Calculated properties

We ran BLYP on N_i⁰ in HfPd9Bi2 in P4/mmm (24-atom host supercell) and found that its density of states within about 0.4 eV of the Fermi level is 0.475 states/eV per atom.
When the (010) facet of CdHgZn2Te4 in Cm (11.1 Å thick) is calculated with mBEEF, the electron affinity is 4.1 eV.
When Ta_Hf (site 2 of 2) in Hf3Pd4Bi2Sb2 in Fmm2 (1-in-9 replacement) is calculated with r2SCAN, the lattice constant a is 8.992 Å, the lattice constant b is 8.993 Å, the lattice constant c is 12.66 Å, the mean distance from the doped site to its 4 nearest neighbours is 2.636 Å and the change in volume per atom is -0.345 %.
We ran PBEsol on Sn5SSe4 in C2/m and found that its volume is 26 Å³ per atom.
When a freestanding sheet of AgS2 in Fmmm (2 monolayers) is calculated with r²SCAN+rVV10, the electron affinity is 5.4 eV.
We ran HSE06 on Al_Zn (site 1 of 4) in MgHgZn4Te6 in Cm (x_Al = 12.5%) and found that its theoretical widest gap near the Fermi level is 1.421 eV and its theoretical gap between filled and empty levels is 0.000 eV.
We ran HSE06 on Sc_Ca in Sr3Ca3SnS8 in R-3m (1-in-6 replacement) and found that its theoretical widest gap near the Fermi level is 1.534 eV and its theoretical gap between filled and empty levels is 0.000 eV.
We ran HSEsol on the (11-20) facet of Ga2Al3P5 in R3m (5.8 Å thick) and found that its electron affinity is 5.0 eV.
When the (11-20) facet of NiAs-type NbS (6.5 Å thick) is calculated with PBEsol, the density of states within about 0.2 eV of the Fermi level is 0.770 states/eV per atom.
We ran HSEsol on the (001) facet of NbVSi in Pnma (3.9 Å thick) (remark: doubtful: it includes the strain energy of another functional's geometry) and found that its surface energy is 3.2 J/m².
We ran HSE06 on Sb substituting for P in Ga3AlPAs3 in P3m1 (1 in 4) and found that its theoretical widest gap near the Fermi level is 1.487 eV and its theoretical gap between filled and empty levels is 1.487 eV.
We ran PBEsol on W_Sc in full-Heusler ScPd2Sn (1-in-8 replacement) and found that its substitution energy is 3.9 eV.
When Sn_Bi (12-fold site) in Ba5Bi2O2 in P4/mmm (1-in-8 replacement) is calculated with r2SCAN (remark: doubtful), the substitution energy is 1.6 eV.
When Ca_Y⁰ (site 1 of 2) in Ca2Y3S6 in C2/m (supercell size: 33 atoms, reference: pure elements) is calculated with SG4 (remark: doubtful: it includes the strain energy of another functional's geometry), the defect formation energy is 0.1 eV.
When v_Gd⁰ in GdMnSi in P4/nmm (24-atom host supercell) is calculated with HSE06, the density of states within about 0.4 eV of the Fermi level is 0.452 states/eV per atom, the spin polarisation near the Fermi level is 1.12 %, the net spin moment of the cell is 83.61 μB and the largest spin moment on one atom is 7.348 μB.
We ran r2SCAN on v_N⁰ in Sc5CN4 in I4/m (30-atom host supercell) and found that its mean outward shift of the defect site's first shell of neighbours is 0.179 Å and its largest shift of a host atom is 0.199 Å.
When Co_Cr in Cr2Hf2C3 in P-1 (1-in-10 replacement) is calculated with PBEsol, the substitution energy is 0.7 eV.
We ran PBEsol on Cu_Ag in ScPt2Ag in I4/mmm (1-in-8 replacement) and found that its density of states within about 0.4 eV of the Fermi level is 0.360 states/eV per atom.
When Re_Nb in monoclinic wolframite ScNbO4 (1-in-4 replacement) is calculated with optPBE-vdW, the net spin moment of the cell is 2 μB and the largest spin moment on one atom is 1.472 μB.
When the (100) facet of RbO4Br in Pnma (14.1 Å thick) is calculated with r2SCAN, the surface energy is 0.2 J/m².
When Mo2PtPd6 in C2/m is calculated with PBEsol, the theoretical band gap is 0.0 eV.
When the (111) surface of L12 CrPt3 in Pm-3m (6.7 Å film) is calculated with HSE06 (remark: doubtful), the work function is 5.3 eV.
We ran PET-MAD-S 1.6 (machine-learned potential) on the (11-20) facet of FrPbCO3F in P-6m2 (10.8 Å thick) (remark: doubtful: the cells may differ in a second way, such as a distortion that only some of them made, so their differences needn't come from the stated change) and found that its surface energy is 0.2 J/m².
When RbNaCuP in P2_1/m is calculated with PBEsol (remark: doubtful), the hole mass (harmonic mean over directions) is 1.539 m_e.
We ran r2SCAN on Sc_In⁰ in ScPd5In2 in I4/mmm (32-atom host supercell) and found that its mean outward shift of the defect site's first shell of neighbours is -0.014 Å and its largest shift of a host atom is 0.032 Å.
We ran PBEsol on the (110) facet of Cs3IrH6 in Fm-3m (9.5 Å thick) and found that its surface energy is 0.3 J/m².
We ran r²SCAN+D3(BJ)+SOC on the (100) facet of BaRhPdSb2 in P4/nmm (4.7 Å thick) and found that its density of states within about 0.2 eV of the Fermi level is 0.526 states/eV per atom.
When v_P⁰ in Na2Li2SrP2 in R-3m (49-atom host supercell) is calculated with DD-r²SCANH, the largest spin moment on one atom is 0.019 μB.
We ran HSEsol on the (110) facet of Cs2NaCrF6 in Fm-3m (9.2 Å thick) and found that its net moment is 0.3 μB per atom.
We ran r²SCAN+SOC on the (110) facet of Mo2C in Pbcn (7.4 Å thick) (remark: doubtful: it includes the strain energy of another functional's geometry) and found that its surface energy is 3.0 J/m².
We ran optB86b-vdW on Fe3Ge in Pm-3m (remark: doubtful) and found that its spin polarisation near the Fermi level is -51.76 %.
We ran r2SCAN on a (101)-oriented slab of V8Sn (slab thickness ca. 12 Å, Miller indices {310} in the underlying cubic lattice, Pb substitution at the outermost Sn positions) and found that its theoretical band gap is 0.0 eV.